First-principles data

Task: estimate the HSE06 result for Ni₃Co₄Pt [#25] ((010) plane strained biaxially by +1%) (remark: doubtful: the cells may be in different spin or electronic states, so their differences needn't come from the stated change).
Answer: net magnetic moment 1.31 μB per atom

Task: estimate the r²SCAN result for PuRu2Si2 [Fmmm] (+3.6% biaxial strain in the (001) plane, other dimensions held) (remark: not the ground state).
Answer: net magnetic moment 0.00 μB per atom